At the ωB97M-V/SMD//B3LYP-D4 level, the transition state in the aqueous oxidation of the Ge-Ge bond of GeH2(GeH3)-GeH3 (a cluster model of germanium) by H2O2 (4 further explicit waters, etchant at 1 mol/L, one-step oxidation; at this point: 2 Ge-O bonds form, Ge-Ge breaks and O-O breaks) shows a Ge(central)–Ge(leaving) Wiberg index of 0.78, a central Ge atomic charge (IAO) of 0.22 e, a net atomic charge of the leaving Ge from IAO population analysis of 0.35 e and a Wiberg bond index of the forming Ge–O bond of 0.22. According to ωB97M-V/SMD//B3LYP-D4, the second intermediate in the aqueous oxidation of the Ge-Ge bond of GeH(OH)2-GeH3 (a cluster model of germanium) by H2O2 with HF (3 further explicit waters, etchant at 1 mol/L, its parts already together, multistep oxidation; at this point: adduct) has a Ge(central)–Ge(leaving) Wiberg index of 0.86, a central Ge atomic charge (IAO) of 1.08 e, a net atomic charge of the leaving Ge from IAO population analysis of 0.20 e and a Wiberg bond order (WBO) of the new germanium–fluorine bond of 0.41. According to ωB97M-V/SMD//B3LYP-D4, the fourth transition state in the aqueous cleavage of the Ge-Ge bond of Ge(OH)3-GeH3 (a cluster model of germanium) by water (helped by H3PO4) (3 further explicit waters, etchant at 1 mol/L, associative path; at this point: Ge-Ge breaks and H transfer) has a Ge(central)–Ge(leaving) Wiberg index of 0.09, a central Ge atomic charge (IAO) of 1.76 e and a net atomic charge of the leaving Ge from IAO population analysis of -0.39 e.